First-principles data

Compound; Case; Functional; Remark; Result
silicon (100) surface in the 2×1 reconstruction with one hydrogen atom bonded to each dimer atom; "Cl atom (in Cl2Si; bonded to Si; one of 2 alike) of reacted SiCl2 (inserted into a surface Si-Si bond), θ = 0.85 nm⁻²"; r2SCAN ΔSCF on r2SCAN+rVV10 geometries; "not checked against measurements; other products may be lower"; "ΔE_B(Cl 2p3/2) relative to Si-bonded Cl in SiCl2 gas -2.22 eV; Cl 2p3/2 BE shift, initial-state part (reference: Cl bonded to Si in gas-phase SiCl2) -0.34 eV; final-state effect on the Cl 2p3/2 core-electron binding energy shift from Cl bonded to Si in gaseous SiCl2 -1.88 eV"
native oxide of tungsten, modeled as amorphous WO3 with 4.1 OH per nm²; "reaction C2H3O2* + H2O → AcOH + OH* at a full inhibitor layer of acetic acid (bound by AcOH + OH* → C2H3O2* + H2O; 3.4 per nm²), supercell area of 1.46 nm²"; r2SCAN+rVV10; "one patch of a glass that a learned potential made; other bonds change too"; bond distance of the new O-W bond in the final state 1.74 Å